DFT results

crystal & symmetry & theory & energy separation of the spin-split valence bands [meV] & linear-in-k valence-band spin-splitting parameter [eV Å] & conduction-band spin splitting [meV] & conduction band spin splitting parameter α$_c$ [eV Å] \\
\hline
B$_3$FMg$_5$O$_9$ & No. 62 & r2SCAN with spin–orbit coupling & 0.00 & 0.00 & 0.00 & 0.00 \\